Computed values

Formula  Space group  Functional  K0 [GPa]
AgBi2VO6  P21  r2SCAN  67
HfGa4  No. 129  PBE  89
Nb2Re2N3  P63/mmc  PBE  345
BaAl2TiO6  No. 12  r2SCAN+rVV10  119